Calculated properties

diffusion Monte Carlo on cohesion (with LDA's fixed nodes) predicts that KYTe2 (R-3m, no. 166) has a cohesive energy E_coh from diffusion quantum Monte Carlo of 4.28 eV/atom.
DFT-r2SCAN predicts that TmMnGe (P-62m, no. 189) has a density ρ of 8.61 g/cm³, an energy relative to competing phases of 13 meV per atom and an electronic DOS g(EF) of 0.71 per eV per atom.
DFT-HSE06 predicts that mullite-type Bi2Al4O9 has a calculated energy gap of 4.1 eV.
DFT-r2SCAN gives CaHPO4 (P1, no. 1) a density ρ of 2.92 g/cm³, an energy relative to competing phases of -7 meV per atom and an E_coh of 5.33 eV/atom. When CaHPO4 (monetite, P-1) is measured, the density is 2.929 g/cm³ (synthetic).
DFT-HSE06 predicts that Rb2Te2 (P-62m, no. 189) has a calculated energy gap of 1.2 eV.
r²SCAN+rVV10 gives Pd4AgTe (P2_1/m, no. 11) a V/N of 17 Å³ per atom.
DFT-r2SCAN predicts that Ag2ZrTeO6 (R-3, no. 148) has a K0 of 177 GPa.
r²SCAN+rVV10 predicts that Al2VSe4 (P-3m1, no. 164) has a K0 of 37 GPa.